DFT-r2SCAN run on Ga3PdIr2 (space group P4/mmm, #123) finished: E_form = -0.49 eV/atom
DFT-HSE06 run on AuSrAs (space group I41md, #109) (remark: doubtful: it includes the strain energy of another functional's geometry) finished: E_form = -0.95 eV/atom
DFT-PBEsol run on Ba4Cu4TeSSe4 (space group P-1) (remark: doubtful: it relaxed to a cell whose proportions differ from the given one's by over 8%) finished: E_form = -1.10 eV/atom
optB88-vdW run on CdZn3Ca8Si4 (space group Pm-3m, #221) (remark: doubtful: it includes the strain energy of another functional's geometry) finished: E_form = -0.49 eV/atom